Simulation summary

At the HSE06 level, ordered In0.5Al0.5Sb [I-42d] ((001) biaxial strain, ε = +2%) shows a calculated VBM–CBM gap of 0.94 eV. According to PBEsol, TiFe [Pm-3m] (+3.6% biaxial strain in the (001) plane) has a mean Fermi velocity ⟨vF⟩ of 3.897 10⁵ m/s, an E_strain of 45.03 meV/atom and a mean in-plane normal stress in the tension-positive convention of 15.10 GPa. At the PBEsol level, L12 VPd3 shows a lowest zone-centre optic mode frequency (negative when imaginary) of 141.7 1/cm. According to PBE0, Ba2 Lu1 Nb1 O6 [Fm-3m] has a calculated minimum vertical band gap of 5.174 eV.